DFT results

Q: What does GGA-PBE give for monoclinic MoWC(001) surface (space group P21/c, No. 14) (film thickness 9.1 Å)?
A: The mean NN distance is 2.085 Å, the film thickness measured between the outermost atomic centers is 7.718 Å and the shortest interatomic distance is 2.037 Å.

Q: What does GGA-PBE give for orthorhombic SnIn3Au4 (space group Pmm2, No. 25)?
A: The N(E) within ~0.4 eV of EF is 0.336 states/eV per atom.

Q: What does HSE give for 8H-SiC?
A: The calculated largest energy gap near the Fermi level is 2.690 eV and the calculated HOMO-LUMO gap is 2.690 eV.
Measurements on it find a band gap of 2.86 eV (8H, indirect, exciton gap).

Q: What does GGA-PBE give for Y2ScAl3N6 (space group Pmmm)?
A: The formation energy is -1.12 eV/atom.

Task: estimate the PET-MAD-S 1.6 (machine-learned potential) result for Ru(0001) surface (film thickness 10.6 Å).
Answer: surface energy σ 2.75 J m-2

Q: What does PW91 give for rock-salt MgS(001) surface (film thickness 10.4 Å)?
A: The E_vac − E_VBM is 5.65 eV.

Task: estimate the AM05 result for a (10-10) thin film of GaP (roughly 10 Å in thickness, outermost P sites occupied by As).
Answer: E_vac − E_CBM 3.66 eV

Q: What does r²SCAN give for a Hf-for-Ti substitution in tetragonal Co6WTi (space group P4/mmm, No. 123) (1 in every 4 substituted)?
A: The N(E) within ~0.4 eV of EF is 0.832 states/eV per atom.

Task: estimate the GGA-PBEsol result for rhombohedral AlAg(0001) surface (space group R-3m, No. 166) (film thickness 9.0 Å) (remark: doubtful).
Answer: N(E) within ~0.2 eV of EF 0.359 states/eV per atom

Q: What does GGA-PBEsol give for the (110) surface of CoFe (space group Pm-3m) (11.6 Å film) (remark: doubtful: the cells may differ in a second way, such as a distortion that only some of them made, so their differences needn't come from the stated change)?
A: The mean NN distance is 2.374 Å, the film thickness measured between the outermost atomic centers is 10.37 Å and the shortest interatomic distance is 2.315 Å.

Task: estimate the GGA-PBE result for the (100) surface of orthorhombic ZnSiN2 (space group Pna21) (7.9 Å film).
Answer: E_vac − E_CBM 3.33 eV

Task: estimate the PBE+D3(BJ) result for a 2D sheet of monoclinic WNbS3Se (space group Cm, No. 8) (2-layer-thick film) (remark: doubtful).
Answer: E_vac − EF 5.64 eV

Q: What does DFT-LDA give for C54 TiSi2(001) surface (space group Fddd, No. 70) (film thickness 8.5 Å)?
A: The E_vac − EF is 3.96 eV.
When TiSi2 (Fddd) is measured, the work function is 3.95 eV.

Task: estimate the GGA-PBEsol result for monoclinic SnGeSi10 (space group Pm, No. 6).
Answer: density 3.066 g/cm³, mean NN distance 2.375 Å, lattice parameter along the a axis 5.537 Å, lattice constant b 3.921 Å, lattice constant c 11.78 Å and cell angle beta (conventional cell) 90.07 degrees

Task: estimate the PBE+D3(BJ) result for a 2D sheet of rhombohedral Zn2PI (space group R3m, No. 160) (1L nanosheet).
Answer: cleavage energy 0.32 J m-2

Task: estimate the PBE+D3(BJ) result for GaAl2PAs2 (space group Imm2).
Answer: calculated band gap 1.55 eV